- VO(AsO$_4$) in Pnma: derived from HSE06, and from the study of self-trapping (r2SCAN+rVV10, with the carrier's self-interaction removed), with any spin-orbit correction calculated energy gap, corrected for any spin-orbit coupling, minus the depth of the self-trapped electron state below the CBM 2.45 eV
- Rb$_2$CaHgF$_6$ in P2$_1$/c: derived from HSE06, and from the study of self-trapping (r2SCAN, with the carrier's self-interaction removed), with any spin-orbit correction calculated energy gap, corrected for any spin-orbit coupling, minus the depth of the self-trapped electron state below the CBM 2.17 eV
- Hf2TiO6 in Pbcn: derived from HSE06, and from the study of self-trapping (r2SCAN, with the carrier's self-interaction removed), with any spin-orbit correction calculated energy gap, corrected for any spin-orbit coupling, minus the depth of the self-trapped electron state below the CBM 3.50 eV
- La$_2$TeO$_6$ in P2$_1$: derived from HSE06, and from the study of self-trapping (r2SCAN, with the carrier's self-interaction removed), with any spin-orbit correction calculated energy gap, corrected for any spin-orbit coupling, minus the depth of the self-trapped electron state below the CBM 2.04 eV
- KAlTiGeO$_6$ in C2: derived from HSE06, and from the study of self-trapping (r2SCAN, with the carrier's self-interaction removed), with any spin-orbit correction calculated energy gap, corrected for any spin-orbit coupling, minus the depth of the self-trapped electron state below the CBM 3.48 eV
- Rb$_5$Ti$_4$O$_6$F$_9$ in P$\bar{3}$m1: derived from HSE06, and from the study of self-trapping (r2SCAN, with the carrier's self-interaction removed), with any spin-orbit correction calculated energy gap, corrected for any spin-orbit coupling, minus the depth of the self-trapped electron state below the CBM 2.47 eV
- LuGeO$_3$ in P4$_1$2$_1$2: derived from HSE06, and from the study of self-trapping (r2SCAN, with the carrier's self-interaction removed), with any spin-orbit correction calculated energy gap, corrected for any spin-orbit coupling, minus the depth of the self-trapped electron state below the CBM 2.75 eV
- BiSc$_3$(BO$_3$)$_4$ in R$\bar{3}$: derived from HSE06, and from the study of self-trapping (r2SCAN, with the carrier's self-interaction removed), with any spin-orbit correction calculated energy gap, corrected for any spin-orbit coupling, minus the depth of the self-trapped electron state below the CBM 2.82 eV
- KTaMoO$_6$ in Pnma: derived from HSE06, and from the study of self-trapping (r2SCAN, with the carrier's self-interaction removed), with any spin-orbit correction calculated energy gap, corrected for any spin-orbit coupling, minus the depth of the self-trapped electron state below the CBM 1.92 eV
- Ca$_5$Zn$_7$Mo$_6$O$_{30}$ in P1: derived from HSE06, and from the study of self-trapping (r2SCAN, with the carrier's self-interaction removed), with any spin-orbit correction calculated energy gap, corrected for any spin-orbit coupling, minus the depth of the self-trapped electron state below the CBM 1.92 eV